La2Br4ICl (Amm2) by GGA-PBEsol => mean distance from Cl to its 2 nearest neighbours 2.787 Å
CrWCl4F2 (No. 2) by GGA-PBEsol => mean distance from Cl to its 2 nearest neighbours 2.383 Å